ZrO2 (polar orthorhombic, Pca2_1) co-doped with La on 6.25% and Ti on 3.12% of cation sites, with charge-compensating vacancies on 1.56% of the O sublattice, zero stress, single Zr29La2TiO63 SQS cell, homogeneous polarization switching with polar and spacer layers interchanged
functional: LDA
remark: the same calculation in r2SCAN+rVV10 missed its lab check; real films switch at far lower fields
intrinsic coercive field from the maximum slope of the switching path, forward: 6.5 MV/cm
homogeneous-switching coercive field from the path's steepest slope, backward: 6.4 MV/cm